L12 Pd3Sn (Pm-3m) (+1.5% biaxial strain in the (111) plane) was studied in SG4 (remark: without LO-TO splitting), where its highest Γ-point phonon frequency equals 205 1/cm.

Within DFT-PBEsol, Cs2NaLuI6 (Fm-3m, no. 225) is found to have a B_0 of 14 GPa.

Al3Co2 (P-3m1, no. 164) was studied in TM, where its E_form equals -0.38 eV/atom.

Within DFT (LDA), ZrSi2-type hafnium digermanide (+0.75% (001) biaxial strain) is found to have a theoretical band-gap energy of 0.00 eV. When unstrained HfGe2 (Cmcm) is measured, the band gap is 0 eV (a metal, no gap).

InAl3AsSb3 (Cm, no. 8) (external pressure of 1 GPa) was studied in DFT (r2SCAN) (remark: without LO-TO splitting), where its highest Γ-point phonon frequency equals 354 1/cm.

LiZn2ScSe4 (I-42m, no. 121) (external pressure of 1 GPa) was studied in DFT (r2SCAN), where its lowest Γ-point phonon frequency excluding acoustic modes (imaginary reported as negative) equals 68.47 1/cm, its relative permittivity ε_r (electronic contribution, averaged over directions) equals 5.703, its orientationally averaged refractive index in the long-wavelength limit equals 2.388 and its birefringence (n_e − n_o) equals 0.064.

Within MACE-MPA-0 (machine-learned potential), CaAl2Si2O8 (CAS2) (P-3, no. 147) is found to have an E_form of -3.17 eV/atom. As measured, CaAl2Si2O8 (anorthite, P-1) has a formation enthalpy of -4227.8 kJ/mol, or -3.3707 eV/atom (298 K, calorimetry).

Zn3Hg3Se5Te (P3m1) was studied in PET-OMAD-S (machine-learned potential), where its E_form equals -0.37 eV/atom.